Ga2BiSbSe8 (space group Cmmm) / PBEsol / lowest optical phonon at the zone centre (negative if imaginary) -91.33 cm⁻¹
ZnCd2Se3 (space group Cc) / r2SCAN / lowest optical phonon at the zone centre (negative if imaginary) 38.11 cm⁻¹
YNi2GeSb (space group I4mm) / PBEsol / lowest optical phonon at the zone centre (negative if imaginary) 32.01 cm⁻¹
SrMn2Sb2 (space group P-3m1) / HSE06 (remark: not the ground state; doubtful: it relaxed to a cell whose proportions differ from the given one's by over 8%) / lowest optical phonon at the zone centre (negative if imaginary) 64.25 cm⁻¹
Pb4Mg2S3Se3 (space group C2/m), on the lattice of Pb4Cd2S3Se3 / PBEsol / lowest optical phonon at the zone centre (negative if imaginary) -80.23 cm⁻¹
Ti2RhAl5 (space group Cmmm) / PET-MAD-S 1.6 (machine-learned potential) / lowest optical phonon at the zone centre (negative if imaginary) 87.77 cm⁻¹
FeMn4Ge3 (space group P4/mmm) / r2SCAN (remark: doubtful) / lowest optical phonon at the zone centre (negative if imaginary) 44.51 cm⁻¹
HfSiC2 (space group P63mc), P = 10 GPa / PBEsol / lowest optical phonon at the zone centre (negative if imaginary) 33.51 cm⁻¹
In2S3 (space group R-3c), under +4.5% shear between [0001] and [1-100] / PET-OMAD-S (machine-learned potential) / lowest optical phonon at the zone centre (negative if imaginary) 59.19 cm⁻¹
AlSb (space group P42/mnm), in the unit cell of GaSb / r2SCAN / lowest optical phonon at the zone centre (negative if imaginary) 10.05 cm⁻¹
HfPt2Ga (space group P63/mmc), in the unit cell of TiPt2Ga / PBEsol / lowest optical phonon at the zone centre (negative if imaginary) 69.28 cm⁻¹
Sc3HfZr2Ni6 (space group C2/m), (001) plane strained biaxially by +1% / r2SCAN / lowest optical phonon at the zone centre (negative if imaginary) -35.36 cm⁻¹
Li2PbGeS4 (space group I-42m) / r2SCAN / lowest optical phonon at the zone centre (negative if imaginary) 12.69 cm⁻¹
LiCu3TiSe4 (space group P-43m) / HISS / lowest optical phonon at the zone centre (negative if imaginary) 66.83 cm⁻¹
In4GaPAs4 (space group Imm2), under uniaxial strain of -2.4% in the [010] direction, other dimensions fixed / r2SCAN / lowest optical phonon at the zone centre (negative if imaginary) 44.24 cm⁻¹
In3Al2P4Sb (space group Imm2), ε_[100] = -0.8%, uniaxial / r2SCAN / lowest optical phonon at the zone centre (negative if imaginary) 45.40 cm⁻¹
PdNi2Ga (space group P4/mmm), (110) plane strained biaxially by -1.6% / r2SCAN / lowest optical phonon at the zone centre (negative if imaginary) 133.4 cm⁻¹
Sc3As2S (space group P-3m1), (0001) plane strained biaxially by +1.2% / r2SCAN / lowest optical phonon at the zone centre (negative if imaginary) 115.8 cm⁻¹
MgSnP2O8 (space group C2/m) / PBEsol / lowest optical phonon at the zone centre (negative if imaginary) 143.4 cm⁻¹ / mean electronic relative permittivity 3.107 / mean lattice thermal conductivity at 300 K 6.963 W/(m K) / mean lattice thermal conductivity at 300 K with a single isotope of each element 7.045 W/(m K) / long-wavelength refractive index (mean over directions) 1.763
AgCuIn2Te4 (space group I-42m), (001) plane strained biaxially by +2% / PBEsol / lowest optical phonon at the zone centre (negative if imaginary) 37.59 cm⁻¹
TaP (space group I41md), ε_[001] = -3.6%, uniaxial / r2SCAN / lowest optical phonon at the zone centre (negative if imaginary) 144.9 cm⁻¹
NaCl-type InP, ε_[111] = -0.75%, uniaxial / PBEsol / lowest optical phonon at the zone centre (negative if imaginary) 173.8 cm⁻¹
Sc2In2AlN5 (space group R3m), P = 2 GPa / PBEsol / lowest optical phonon at the zone centre (negative if imaginary) 85.70 cm⁻¹ / mean electronic relative permittivity 8.521 / long-wavelength refractive index (mean over directions) 2.919 / birefringence (extraordinary less ordinary index) -0.031
ZrAuZn (space group P63/mmc) / HSE06 / lowest optical phonon at the zone centre (negative if imaginary) 82.16 cm⁻¹